Computed values

According to r2SCAN+rVV10 with HSE06 band edges, interstitial Cu in stibnite Sb2S3 (Pnma) (in the growth that favours it most, with chemical potentials relative to the elements of -0.26 eV for Cu) (remark: a lower state may be missing; not checked against measurements) has a defect formation energy at the valence band maximum (q = -3) of 5.23 eV and an E$_{form}$ (E$_F$ at midgap) of 0.35 eV.
According to binary-encounter-Bethe (BEB) theory on G0W0 levels//ωB97X-D3(BJ), gaseous Pt(PF3)3 (name: tris(trifluorophosphine)platinum) (remark: not checked against measurements) has an electron collisional ionisation rate coefficient in a Maxwellian plasma with kT_e = 2 eV of 4.3e-16 m³/s, an electron collisional ionisation rate coefficient in a Maxwellian plasma with kT_e = 3 eV of 3.4e-15 m³/s, an electron collisional ionisation rate coefficient in a Maxwellian plasma with kT_e = 5 eV of 2.2e-14 m³/s and an electron collisional ionisation rate coefficient in a Maxwellian plasma with kT_e = 10 eV of 1.3e-13 m³/s.
According to GGA-PBEsol, lanthanum-doped HfO$_2$, antipolar orthorhombic phase (Pbca), 12.5% of cation sites doped, 3.12% of oxygen sites vacant as compensation (clamped to the polar phase's (001) plane at +2% biaxial strain, in its own lowest orientation, one quasi-random Hf28La4O62 cell) (remark: not checked against measurements) has a computed E$_{gap}$ (counting any defect levels) of 3.80 eV.
According to DD-PBE0 on HSE06 geometries, the Hf–N complex (Hf$_{Y}$–N$_{O}$) in C-type yttria (charge +1, spin 1/2, on the Y site with 6 O at a mean 2.28 Å, about C1 symmetry, nucleus: Y with 5 O at 2.24 to 2.33 Å and 1 N at 2.40 Å, 2.4 Å from the atom with the most spin) has an atomic spin population (Voronoi partitioning) of -0.003 electrons.
According to HSE06 hybrid DFT, near-interfacial V_O defect containing 2 added H atoms, a-SiO$_2$ on a-InGaZnO$_4$ (2.2 Å into the amorphous InGaZnO4 from interface 2) (remark: one site in one model; the defect moves or rebonds away from this site; an unsure charge correction; a lower structure may be missing; the passivant doesn't stay bonded at the defect; a nearby site is lower; a lower state of another sort isn't counted; includes a wider rearrangement of the stack; not checked against measurements) has a binding energy relative to 2 separated H interstitials 6.0 Å deep in amorphous InGaZnO$_4$ (positive for binding), with the Fermi level at the a-InGaZnO$_4$ VBM of -0.38 eV, a H binding energy, positive when bound, referenced to 2 separate H_i 6.0 Å into a-InGaZnO$_4$, E$_F$ at mid-gap of a-InGaZnO$_4$ of -0.38 eV and a binding energy relative to 2 separated H interstitials 6.0 Å deep in amorphous InGaZnO$_4$ (positive for binding), with the Fermi level at the a-InGaZnO$_4$ CBM of -0.38 eV.
At the HSE06 on r2SCAN geometries level, an O atom (bonded to 3 In and 1 Zn; 3.23 Å from the defect) at an O vacancy holding two H (charge +2; as one H on metal and a hydroxyl; the missing O was bonded to 2 In and 2 Zn; nearest metals Zn at 1.9 Å, In at 2.4 Å, Zn at 2.7 Å, In at 2.7 Å and Zn at 3.1 Å) in amorphous In-Zn mixed oxide with a molar In-to-Zn ratio of 1:2 (remark: such values missed their lab check; a learned potential made the glass) shows a ¹⁷O quadrupolar coupling constant C_Q of -2.22 MHz.
According to r2SCAN with half a core hole, an O atom (neighbours Ga at 1.91 Å (which has 4 O), In at 2.15 Å (6 O), In at 2.18 Å (6 O), In at 2.41 Å (6 O)) in amorphous InGaZnO_x (In/Ga/Zn molar ratio 1/4/1) (defect-free, quenched sample 4, 1 eV broadening, energy scale calibrated to ZnO's measured peak) (remark: such values missed their lab check; a learned potential made the glass) has an O K-edge onset energy (σ = 0.25 Mb) of 532.22 eV, an O K-edge XAS intensity-weighted average energy (IWAE, 528–548 eV) of 538.58 eV, an energy position of peak 1 of 2 in the O K-edge X-ray absorption near-edge structure of 533.9 eV and an O K-edge XAS peak position (peak 2 of 2) of 538.7 eV.
At the HSE06//r2SCAN+rVV10 level, anatase-phase TiO$_2$(001) slab, originally clean, partially S-exchanged (5.5 O per nm² replaced) (1.28 nm² cell) (remark: the starting surface has a lower form) shows a HOMO level of the slab's upper half relative to vacuum of -7.40 eV and a CBM of the slab's upper half vs. vacuum of -5.51 eV.
According to r2SCAN meta-GGA, O added to a regular As-As bond near the interface of Al$_2$O$_3$ on the As-terminated (001) face of In$_{0.5}$Ga$_{0.5}$As (1.2 Å into the In0.5Ga0.5As from interface 1, the upper As-terminated (001) face of In0.5Ga0.5As against Al2O3) (remark: one site in one model; one charge is only metastable; includes a wider rearrangement of the stack; the same calculation in HSE06 missed its lab check) has a (+1/0) charge transition level above the VBM of In$_{0.5}$Ga$_{0.5}$As of -0.15 eV.
At the r2SCAN meta-GGA level, a Si dangling bond (backed by three Si) with added SH near the interface of Si2N2O on Si(001) (1.0 Å into the Si from interface 2) (remark: one site in one model; the site was built around H, so may be tight; a lower structure may be missing; its depth differs with its charge; not checked against measurements) shows a passivation reaction energy (negative if exothermic) exchanging atoms with orthorhombic S8 and H2 molecules (Fermi level at mid-gap of Si) of -0.22 eV and a H$_2$S passivation energy E$_{pass}$ with 1/2 H$_2$ evolved (E$_F$ = E$_v$ + E$_g$/2 of Si, exothermic if negative) of 0.06 eV.
At the rev-vdW-DF2 level, the band of the O-H stretch of hydrogen-bonded OH bonded to two Hf (one mode per cell) at the reacting site before the step O-H* + AlMe3 → O-AlMe2* + CH4 on hydroxylated monoclinic HfO2(-111), with 2.3 terminal OH and 2.3 bridging OH per nm² (1.3 nm² cell) (remark: such values missed their lab check in r2SCAN+rVV10) shows a wave number (harmonic) of 2949 1/cm.
At the r2SCAN on HSE06 geometries level, the Si–H complex (Si$_{Ga}$–H$_{i}$) in gallium phosphide (charge +1, spin 1/2, about C3v symmetry, nucleus: P with 4 Ga at 2.34 to 2.36 Å, 3.56 Å from the atom with the most spin, mean of 3 alike) (remark: this charge is never the stable one; the isotropic part lacks core polarization) shows an A$_{iso}$(³¹P) of 34.0 MHz and an anisotropic part of the ³¹P hyperfine tensor, (A∥ − a$_{iso}$)/2 of 3.80 MHz.